formula  case  theory  peak magnitude of the restoring force acting on the Al recoil [eV/Å]  displacement of Al along the outward surface normal at the maximum restoring force [Å]  polar angle of the outgoing velocity as the Al comes free [deg]  E_kin,∥(Al) on clearing the surface [eV]  lattice kinetic energy as the departing Al atom clears the slab [eV]  maximum slab-atom displacement d_max as the Al clears the surface [Å]
(110) surface of aluminum, initially bare, with 1.1 oxygen atoms added per square nanometer  recoil ejection of Al from the surface, kick along the outward normal to the Al atom, which has 6 Al-Al and 1 Al-O bonds to the surface and lies 0.43 Å below the highest atom, 0.90 nm² cell at 0 K, one trajectory after a recoil of 5.551 eV  r2SCAN molecular dynamics  1.72  2.40  30  0.20  0.43  1.31